tetragonal Hf2IrB2 [P4/mbm] was studied in r2SCAN, where its electric field gradient Vzz at Hf equals 5.48 ×10²¹ V/m², its (Vxx − Vyy)/Vzz at the Hf site equals 0.95, its absolute value of eQV_zz/h at the hafnium nucleus equals 447 MHz, its highest Hf NQR frequency equals 86.4 MHz, its electric field gradient Vzz at Ir equals 8.76 ×10²¹ V/m² and its (Vxx − Vyy)/Vzz at the Ir site equals 0.00.
A Cd atom occupying an Ag lattice site (Cd_Ag) in delafossite AgRhO2 [R-3m] (at the allowed chemical potentials that minimize its formation energy) was studied in r²SCAN with HSE06 band edges (remark: further charges may be stable), where its energy of formation for net charge +1 with the electron chemical potential at the VBM equals 0.14 eV.